DFT results

r²SCAN ΔSCF on HSE06 geometries gives an O atom (bonded to 2 Si at 1.60 to 1.72 Å with an angle of 149°; 2.4 Å from the defect's centre; 0.2 Å into the Si from the interface) at interstitial H (charge -1; 0.1 Å into the amorphous Si4O5N2 from the interface) in a stack of Si4O5N2/Si(001) (remark: atoms' shifts narrowly missed their lab check; one small model of the interface; includes this model's interface dipole) a core-level O 1s binding-energy shift (relative to the mean line inside the amorphous Si4O5N2 without the defect) of -1.58 eV. HSE predicts that B on P's site in InAl3P4 in P-43m (an ordered alloy) (remark: the host's gap may be too narrow) has a transition level above valence band (0/-1) of 0.61 eV, a transition level below conduction band (0/-1) of 1.79 eV, a transition level above valence band (-1/-2) of 1.16 eV and a transition level below conduction band (-1/-2) of 1.24 eV. HSE gives Fe on Ga's site next to Li on Ga's site in beta-Ga2O3 in C2/m (charge +1, spin 3, on the Ga site with 4 O at a mean 1.84 Å and the Ga site with 6 O at a mean 2.00 Å, about C1 symmetry, nucleus: Fe with 6 O at 1.71 to 2.13 Å, part of the defect and with the most spin) (remark: transition-metal guests' couplings missed their lab check; the orbital term is left out, and may be large) an isotropic ⁵⁷Fe hyperfine coupling a of -12.4 MHz and an axial ⁵⁷Fe hyperfine coupling b (A∥ = a + 2b) of -2.71 MHz. r²SCAN gives a Ga atom (bonded to 4 O; 3.74 Å from the defect) at an O vacancy (charge 0; the missing O was bonded to 1 Ga and 3 Zn; nearest metals Ga at 1.4 Å, Zn at 2.0 Å, Zn at 2.4 Å, Zn at 2.5 Å and Ga at 3.4 Å) in amorphous Ga-Zn oxide (Ga:Zn = 1:2) (remark: such values missed their lab check; a learned potential made the glass; includes a lasting rearrangement of the glass) a quadrupole coupling C_Q of ⁷¹Ga of 16.1 MHz and a field-gradient asymmetry η of 0.20. HSE06 on r²SCAN geometries gives an O atom (bonded to 1 In and 2 Zn; to 2 In and 2 Zn without the defect; 2.34 Å from the defect) at interstitial H (charge +1; as a hydroxyl; nearest metals In at 2.6 Å, In at 2.6 Å, In at 2.8 Å, Zn at 2.9 Å and Zn at 3.1 Å) in amorphous ternary oxide containing indium and zinc in a mole ratio of 1 to 1 (remark: such values missed their lab check; a learned potential made the glass) a quadrupole coupling C_Q of ¹⁷O of 4.00 MHz. rev-vdW-DF2//r²SCAN+rVV10 gives HCOOH adsorbed at the bare (001) face of monoclinic HfO2 (intact molecule, surface coverage 0.95 nm^-2) (remark: the surface is metastable, as it has a lower form; at best metastable, as a reacted form is lower in r2SCAN+rVV10; a bond of the surface opens) an adsorption energy (negative if bound) of -2.40 eV. r²SCAN with a full core hole predicts that an O atom (neighbours Zn at 1.94 Å (which has 4 O), Zn at 1.97 Å (4 O), Zn at 1.98 Å (4 O), Zn at 2.05 Å (3 O); 2.85 Å from the defect) at an O vacancy (charge 0; the missing O was bonded to 4 Zn; nearest metals Zn at 1.3 Å, Zn at 1.7 Å, Zn at 1.8 Å, Zn at 2.9 Å and Zn at 3.5 Å) in amorphous Ga-Zn oxide (Ga:Zn = 1:5) (1 eV broadening, energy scale calibrated to ZnO's measured peak) (remark: not checked against measurements; a learned potential made the glass) has a peak cross-section of the O K-edge absorption (1st of 2 peaks) of 1.22 Mb and a peak cross-section of the O K-edge absorption (2nd of 2 peaks) of 0.56 Mb. TASK gives an O vacancy with added 2 H near the interface of monoclinic HfO2(001) on amorphous SiO2 (0.2 Å into the monoclinic HfO2 from interface 1) (remark: one site in one model; the same calculation in HSE06 missed its lab check) a transition level above valence band of monoclinic HfO2 (0/-2) of 4.71 eV. r²SCAN+rVV10 predicts that a C atom (in C4H13N2OTi; bonded to 3 H and N; C-N 1.44 Å; one of 2 alike) of the adsorbed product of the step O-Ti(NMe2)3* + H2O → O-Ti(NMe2)2(OH)* + HNMe2 (earlier: Ti(NMe2)4 binds at O-H and loses NMe2 as HNMe2) on Ta2O5 (amorphous, 4.7 surface OH per nm²) (adsorbate coverage of 0.79 per nm²) (remark: one small patch, and a learned potential made the glass; the surface is metastable, as it has a lower form; the product may have lower forms) has a shortest bond length C-H of 1.09 Å, a longest bond length C-H of 1.10 Å and a height above the adsorbate-free surface's top heavy atom of 1.4 Å. r²SCAN+rVV10 gives an individual O atom on the (100) surface of W (remark: not checked against measurements; the program warned about an electronic state; the slab's magnetism may be an artefact) an adsorption energy from the free atom (negative if bound) of -7.310 eV. rev-vdW-DF2//r²SCAN+rVV10 predicts that the reaction La(CH3COO)* + CH3COOH(g) → La(CH3COO)2* + H* (on O) at a top La atom (originally bonded to 6 O) on bare hexagonal La2O3(0001) (1.20 nm² cell) (remark: not checked against measurements) has a reaction energy of the ligand's uptake of -1.86 eV. GGA-PBEsol predicts that Cd-doped wurtzite ZnO with Cd on 8.33% of cation sites (0% biaxially strained (0001) film, disorder represented by a single Zn44Cd4O48 SQS, concerted polarization flip through the flat-layered hexagonal structure) (remark: the same calculation in r2SCAN+rVV10 missed its lab check; real films switch at far lower fields) has an intrinsic coercive field from the path's steepest slope (forward) of 28.0 MV/cm and an intrinsic coercive field from the path's steepest slope (backward) of 27.9 MV/cm.